AMSET without the carriers' screening of phonons (r2SCAN's bands fitted to HSE06's, with spin-orbit coupling) gives CdAsP in P41212 (temperature: 600, bands: hse06, carriers: electrons, doping: 19) an AMSET-calculated electron mobility μe at 600 K of 37 cm2/V·s, a μe (AMSET, 600 K, second-best axis) of 45 cm2/V·s, a relative contribution of polar optical phonons to electron scattering in the pure crystal at 600 K of 93 %, an inverse electron lifetime due to polar phonons in the impurity-free crystal at 600 K of 62.4 per ps, a μe (n = 10¹⁹ cm⁻³, 600 K, AMSET) of 27 cm2/V·s and an electrical conductivity at an electron concentration of 10¹⁹ cm⁻³ and 600 K (AMSET) of 44 S/cm.
AMSET without the carriers' screening of phonons (r2SCAN's bands fitted to HSE06's, with spin-orbit coupling) gives Sr₃LaBi₃ in #161 (temperature: 600, bands: hse06, carriers: electrons, doping: 19) an AMSET-calculated electron mobility μe at 600 K of 14 cm2/V·s, a μe (AMSET, 600 K, second-best axis) of 7 cm2/V·s, a relative contribution of polar optical phonons to electron scattering in the pure crystal at 600 K of 93 %, an inverse electron lifetime due to polar phonons in the impurity-free crystal at 600 K of 184.3 per ps, a μe (n = 10¹⁹ cm⁻³, 600 K, AMSET) of 13 cm2/V·s and an electrical conductivity at an electron concentration of 10¹⁹ cm⁻³ and 600 K (AMSET) of 43 S/cm.
AMSET without the carriers' screening of phonons (r2SCAN's bands fitted to HSE06's, with spin-orbit coupling) predicts that Ba3CaTe2S3 in P63/m (temperature: 600, bands: hse06, carriers: electrons, doping: 19) has an AMSET-calculated electron mobility μe at 600 K of 30 cm2/V·s, a μe (AMSET, 600 K, second-best axis) of 0.0 cm2/V·s, a relative contribution of polar optical phonons to electron scattering in the pure crystal at 600 K of 89 %, an inverse electron lifetime due to polar phonons in the impurity-free crystal at 600 K of 245.1 per ps, a μe (n = 10¹⁹ cm⁻³, 600 K, AMSET) of 27 cm2/V·s and an electrical conductivity at an electron concentration of 10¹⁹ cm⁻³ and 600 K (AMSET) of 43 S/cm.
AMSET without the carriers' screening of phonons (r2SCAN's bands fitted to HSE06's, with spin-orbit coupling) gives Cd2ZnAsI3 in Pm an AMSET-calculated electron mobility μe at 600 K of 48 cm2/V·s, an AMSET power factor at 600 K and optimal electron doping of 2.4 μW/(cm K²), a thermoelectric power from AMSET for 10¹⁹ electrons/cm³ at 600 K of -183 μV K⁻¹, a maximum figure of merit zT under electron doping at 600 K using an assumed lattice thermal conductivity of 0.13, a μe (AMSET, 600 K, second-best axis) of 47 cm2/V·s and an inverse electron lifetime due to polar phonons in the impurity-free crystal at 600 K of 182.2 per ps.
AMSET without the carriers' screening of phonons (r2SCAN's bands fitted to HSE06's, with spin-orbit coupling) predicts that dicalcium plumbide (Ca₂Pb) in #62 (temperature: 600, bands: hse06, carriers: electrons, doping: 19) has an AMSET-calculated electron mobility μe at 600 K of 50 cm2/V·s, a μe (AMSET, 600 K, second-best axis) of 48 cm2/V·s, a relative contribution of polar optical phonons to electron scattering in the pure crystal at 600 K of 93 %, an inverse electron lifetime due to polar phonons in the impurity-free crystal at 600 K of 78.5 per ps, a μe (n = 10¹⁹ cm⁻³, 600 K, AMSET) of 46 cm2/V·s and an electrical conductivity at an electron concentration of 10¹⁹ cm⁻³ and 600 K (AMSET) of 85 S/cm.
AMSET without the carriers' screening of phonons (r2SCAN's bands fitted to HSE06's, with spin-orbit coupling) gives Mg2HgZnSb4 in P21 (temperature: 600, bands: hse06, carriers: electrons, doping: 19) an AMSET-calculated electron mobility μe at 600 K of 102 cm2/V·s, a μe (AMSET, 600 K, second-best axis) of 91 cm2/V·s, a relative contribution of polar optical phonons to electron scattering in the pure crystal at 600 K of 95 %, an inverse electron lifetime due to polar phonons in the impurity-free crystal at 600 K of 52.8 per ps, a μe (n = 10¹⁹ cm⁻³, 600 K, AMSET) of 93 cm2/V·s and an electrical conductivity at an electron concentration of 10¹⁹ cm⁻³ and 600 K (AMSET) of 150 S/cm.
AMSET without the carriers' screening of phonons (r2SCAN's bands fitted to HSE06's, with spin-orbit coupling) predicts that CsInSb₄ in #5 (temperature: 600, bands: hse06, carriers: electrons, doping: 19) has an AMSET-calculated electron mobility μe at 600 K of 41 cm2/V·s, a μe (AMSET, 600 K, second-best axis) of 36 cm2/V·s, a relative contribution of polar optical phonons to electron scattering in the pure crystal at 600 K of 86 %, an inverse electron lifetime due to polar phonons in the impurity-free crystal at 600 K of 84.5 per ps, a μe (n = 10¹⁹ cm⁻³, 600 K, AMSET) of 33 cm2/V·s and an electrical conductivity at an electron concentration of 10¹⁹ cm⁻³ and 600 K (AMSET) of 53 S/cm.
AMSET without the carriers' screening of phonons (r2SCAN's bands fitted to HSE06's, with spin-orbit coupling) gives palladous bromide (PdBr₂) in #58 (temperature: 600, bands: hse06, carriers: electrons, doping: 19) an AMSET-calculated electron mobility μe at 600 K of 21 cm2/V·s, a μe (AMSET, 600 K, second-best axis) of 16 cm2/V·s, a relative contribution of polar optical phonons to electron scattering in the pure crystal at 600 K of 89 %, an inverse electron lifetime due to polar phonons in the impurity-free crystal at 600 K of 99.2 per ps, a μe (n = 10¹⁹ cm⁻³, 600 K, AMSET) of 14 cm2/V·s and an electrical conductivity at an electron concentration of 10¹⁹ cm⁻³ and 600 K (AMSET) of 23 S/cm.
AMSET without the carriers' screening of phonons (r2SCAN's bands fitted to HSE06's, with spin-orbit coupling) predicts that LiBa6ScTe4S6 in P-3 (temperature: 600, bands: hse06, carriers: electrons, doping: 19) has an AMSET-calculated electron mobility μe at 600 K of 45 cm2/V·s, a μe (AMSET, 600 K, second-best axis) of 0.0 cm2/V·s, a relative contribution of polar optical phonons to electron scattering in the pure crystal at 600 K of 76 %, an inverse electron lifetime due to polar phonons in the impurity-free crystal at 600 K of 188.9 per ps, a μe (n = 10¹⁹ cm⁻³, 600 K, AMSET) of 39 cm2/V·s and an electrical conductivity at an electron concentration of 10¹⁹ cm⁻³ and 600 K (AMSET) of 63 S/cm.
AMSET without the carriers' screening of phonons (r2SCAN's bands fitted to HSE06's, with spin-orbit coupling) predicts that mercury(II) sulfide (HgS) in #15 (temperature: 600, bands: hse06, carriers: electrons, doping: 19) has an AMSET-calculated electron mobility μe at 600 K of 11 cm2/V·s, a μe (AMSET, 600 K, second-best axis) of 14 cm2/V·s, a relative contribution of polar optical phonons to electron scattering in the pure crystal at 600 K of 93 %, an inverse electron lifetime due to polar phonons in the impurity-free crystal at 600 K of 332.5 per ps, a μe (n = 10¹⁹ cm⁻³, 600 K, AMSET) of 11 cm2/V·s and an electrical conductivity at an electron concentration of 10¹⁹ cm⁻³ and 600 K (AMSET) of 17 S/cm.
AMSET without the carriers' screening of phonons (r2SCAN's bands fitted to HSE06's, with spin-orbit coupling) gives NaLi₂BaYCd₂Sb₄ in #11 (temperature: 600, bands: hse06, carriers: electrons, doping: 19) an AMSET-calculated electron mobility μe at 600 K of 28 cm2/V·s, a μe (AMSET, 600 K, second-best axis) of 28 cm2/V·s, a relative contribution of polar optical phonons to electron scattering in the pure crystal at 600 K of 97 %, an inverse electron lifetime due to polar phonons in the impurity-free crystal at 600 K of 125.0 per ps, a μe (n = 10¹⁹ cm⁻³, 600 K, AMSET) of 26 cm2/V·s and an electrical conductivity at an electron concentration of 10¹⁹ cm⁻³ and 600 K (AMSET) of 42 S/cm.
AMSET, without screening, in r2SCAN with spin-orbit coupling gives Tl₂In₄Ga₄Te₁₉ in #81 (temperature: 600, carriers: electrons, doping: 19) an AMSET-calculated electron mobility μe at 600 K of 22 cm2/V·s, a thermoelectric power from AMSET for 10¹⁹ electrons/cm³ at 600 K of -343 μV K⁻¹ and an AMSET power factor at 600 K and optimal electron doping of 6.9 μW/(cm K²).
AMSET without the carriers' screening of phonons (r2SCAN's bands fitted to HSE06's, with spin-orbit coupling) predicts that CuAu₂TaTe₄ in #111 (temperature: 600, bands: hse06, carriers: electrons, doping: 19) has an AMSET-calculated electron mobility μe at 600 K of 21 cm2/V·s, a μe (AMSET, 600 K, second-best axis) of 19 cm2/V·s, a relative contribution of polar optical phonons to electron scattering in the pure crystal at 600 K of 87 %, an inverse electron lifetime due to polar phonons in the impurity-free crystal at 600 K of 51.8 per ps, a μe (n = 10¹⁹ cm⁻³, 600 K, AMSET) of 15 cm2/V·s and an electrical conductivity at an electron concentration of 10¹⁹ cm⁻³ and 600 K (AMSET) of 24 S/cm.
AMSET without the carriers' screening of phonons (r2SCAN's bands fitted to HSE06's, with spin-orbit coupling) gives Tl₄Si₂Te₅Se in #2 an AMSET-calculated electron mobility μe at 600 K of 9 cm2/V·s, an AMSET power factor at 600 K and optimal electron doping of 7.2 μW/(cm K²), a thermoelectric power from AMSET for 10¹⁹ electrons/cm³ at 600 K of -421 μV K⁻¹, a maximum figure of merit zT under electron doping at 600 K using an assumed lattice thermal conductivity of 0.37, a μe (AMSET, 600 K, second-best axis) of 8 cm2/V·s and an inverse electron lifetime due to polar phonons in the impurity-free crystal at 600 K of 237.7 per ps.
AMSET, without screening, in r2SCAN with spin-orbit coupling predicts that Th₃Sb₄ in #220 (temperature: 600, carriers: electrons, doping: 19) has an AMSET-calculated electron mobility μe at 600 K of 130 cm2/V·s, a thermoelectric power from AMSET for 10¹⁹ electrons/cm³ at 600 K of -69 μV K⁻¹ and an AMSET power factor at 600 K and optimal electron doping of 29.7 μW/(cm K²).